Simulation summary

crystal	case	theory	remark	thermochemical threshold energy at 0 K [eV]
the gas-phase dissociative ionization e⁻ + Fe(CO)3(SMe2) → Fe(CO)3⁺ + Me2S + 2 e⁻	-	PBE0-D3(BJ)//ωB97X-D3(BJ)	not checked against measurements; a ground state's spin is unsure	8.33
gas-phase DEA pathway of AlCl2(OCH2CF3) with AlCl2⁻ as the ionic fragment and OCH2CF3 as the neutral fragment	-	PBE0-D3(BJ)//ωB97X-D3(BJ)	not checked against measurements	2.51
dissociative attachment of a free electron to an isolated BiF molecule to form Bi⁻ and F	-	PBE0-D3(BJ)//ωB97X-D3(BJ)	not checked against measurements	2.75
F⁻ + LaF2⁺ ion-pair channel of gas-phase LaF3 under electron impact	-	ωB97M-V//ωB97X-D3(BJ)	not checked against measurements	8.95
gas-phase electron-impact dissociative ionization e + CH3CO → CO⁺ + CH3 + 2e	parent molecule: acetyl radical	CCSD(T)//ωB97X-D3(BJ)	not checked against measurements	14.36
gas-phase DEA pathway of RuI2(CO)2 with RuI2(CO)⁻ as the ionic fragment and CO as the neutral fragment	-	CCSD(T)//ωB97X-D3(BJ)	not checked against measurements	-1.60
SnFCl⁻ formation by electron attachment to gas-phase SnFCl2 with loss of a neutral chlorine atom	-	r²SCAN-D4//ωB97X-D3(BJ)	not checked against measurements	0.49
CI⁻ formation from gaseous ICN by electron-induced ion-pair dissociation with loss of N⁺	parent molecule: cyanogen iodide	B2GP-PLYP-D3(BJ)//ωB97X-D3(BJ)	not checked against measurements	21.10
the gas-phase dissociative electron attachment e⁻ + SeH(CF3) → Se(CF3) + H⁻	-	B2GP-PLYP-D3(BJ)//ωB97X-D3(BJ)	not checked against measurements	2.69
the gas-phase ion-pair formation e⁻ + RuMe4 → RuMe3⁺ + CH3⁻ + e⁻	-	CCSD(T)//ωB97X-D3(BJ)	not checked against measurements	10.00
the gas-phase dissociative ionization e⁻ + SiCl2(NMe2) → SiCl(NMe2)⁺ + Cl + 2 e⁻	-	r²SCAN-D4//ωB97X-D3(BJ)	not checked against measurements	11.27
gas-phase dissociative electron attachment e⁻ + SiMe2(nBu) → SiMe(nBu)⁻ + CH3	-	ωB97M-V//ωB97X-D3(BJ)	not checked against measurements	2.22